Computed values

| compound | symmetry | system | functional | remark | result | lab value |
|---|---|---|---|---|---|---|
| T2-B<sub>2</sub>SiTa<sub>5</sub> | - | - | LDA | - | density of states within about 0.4 eV of the Fermi energy 0.362 states/eV per atom | - |
| GeN<sub>2</sub>OSi | Cm | -3.6% equibiaxial strain in (001), other strain components zero | PBE0 | - | calculated VBM–CBM gap 6.57 eV | - |
| PbSn4Te5 | I4/mmm | +2% biaxial strain in the (100) plane | rSCAN | - | ΔE vs. the undeformed cell 6.879 meV atom⁻¹; average in-plane stress (σ<sub>xx</sub> + σ<sub>yy</sub>)/2 (tensile > 0) 1.624 GPa | - |
| cubic O<sub>2</sub>Sn | Pa-3 | - | PBE | - | average electron effective mass 0.12 mₑ | O2Sn (P42/mnm): electron mass 0.3 m_e (density-of-states) |
| Ga<sub>3</sub>InTe<sub>4</sub> | P3m1 | +4.5% isotropic strain within the (0001) plane | rVV10 | doubtful | density of states within about 0.2 eV of the Fermi energy 0.042 states/eV per atom | - |
| CCr<sub>2</sub>HfN<sub>2</sub> | P3m1 | - | PBEsol | - | magnetic moment per atom 0.74 μ_B/atom | - |
| CSSb<sub>2</sub> | P6<sub>3</sub>/mmc | - | MACE-MPA-0 (machine-learned potential) | - | VRH shear modulus G 40.40 GPa; Hill Young's modulus E<sub>H</sub> 106.3 GPa; second-order elastic constant C<sub>11</sub> 118.1 GPa; second-order elastic constant C<sub>12</sub> 64.76 GPa; second-order elastic constant C<sub>13</sub> 85.51 GPa; second-order elastic constant C<sub>33</sub> 200.4 GPa | - |
| zinc-blende CdTe | F-43m | +1% uniaxial strain along [111], other dimensions held | PBEsol | - | ΔE vs. the undeformed cell 0.521 meV atom⁻¹; longitudinal stress in uniaxial tension (+) or compression (−) 0.674 GPa | - |
| Cd2SSe | P3m1 | +0.75% uniaxial strain along [0001] | PET-OMAD-S (machine-learned potential) | without LO-TO splitting | top zone-centre optical mode 259 cm^-1 | - |
| LuLa4Sc3Si4 | C2/m | -0.5% uniaxial strain along [001] | PBE | - | density of states within about 0.4 eV of the Fermi energy 1.059 states/eV per atom | - |
| CuO<sub>6</sub>Pb<sub>2</sub>Te | I4/m | -1% isotropic strain within the (001) plane | r2SCAN | - | calculated VBM–CBM gap 1.05 eV | - |
| SSeZn<sub>2</sub> | P3m1 | +1.5% isotropic strain within the (0001) plane | revPBE+D3 | - | ΔE vs. the undeformed cell 3.637 meV atom⁻¹; average in-plane stress (σ<sub>xx</sub> + σ<sub>yy</sub>)/2 (tensile > 0) 2.075 GPa | - |
| InBNAs | R3m | - | WC | - | density of states within about 0.2 eV of the Fermi energy 0.031 states/eV per atom | - |
| Al3V3N8 | P-6 | - | PBEsol | - | lattice parameter along the a axis 8.025 Å; lattice constant c 3.114 Å; mass per unit volume 3.307 g/cm^3; mean distance to the closest neighbouring atom 1.776 Å | - |
| Cd<sub>3</sub>PbS<sub>4</sub> | R3m | - | PBEsol | - | lattice parameter along the a axis 4.158 Å; lattice constant c 43.15 Å; mass per unit volume 5.188 g/cm^3; mean distance to the closest neighbouring atom 2.559 Å | - |
| SSeW | - | sheet, biaxial strain ε<sub>∥</sub> = -2% | HSE06 | doubtful: the step to a band edge, which was taken from another method's bands, may not hold here | calculated VBM–CBM gap 2.33 eV | - |
| Ba2InSbS5 | Cmc21 | - | WC | - | calculated VBM–CBM gap 1.04 eV | - |
| Cd<sub>2</sub>S<sub>3</sub>Sr | Cmmm | - | optB88-vdW | - | formation energy from the elements -1.01 eV per atom | - |
| BeZnO2 | I-42d | - | SevenNet-0 (machine-learned potential) | - | average volume per atom 9.3 Å³ per atom | - |
| L21 Fe2CoGa | Fm-3m | - | PW91 | - | density of states within about 0.2 eV of the Fermi energy 1.079 states/eV per atom; mean carrier speed at the Fermi energy 2.942 10⁵ m/s; spin polarisation of the electronic states near the Fermi level -63.30 %; max. atomic spin moment m<sub>s</sub> 2.308 Bohr magnetons | - |
| HfO<sub>6</sub>RuSr<sub>2</sub> | C2/m | +3% isotropic strain within the (001) plane | r2SCAN | - | first-shell Sr bond distance (max.) 3.099 Å; strain perpendicular to the (001) plane -2.871 % | - |
| diamond (C) | - | under 6 GPa pressure | PBE | - | static k value 5.8 | C (diamond, Fd-3m) at ambient pressure: static permittivity 5.7 (CVD) |
| InO<sub>4</sub>Sb<sub>3</sub>Se<sub>2</sub> | Amm2 | - | LDA | - | calculated VBM–CBM gap 0.00 eV | - |
| SnGe | F-43m | +3% biaxial strain in the (001) plane | LDA | - | lowest zone-centre optic mode frequency (negative when imaginary) 226.9 cm^-1 | - |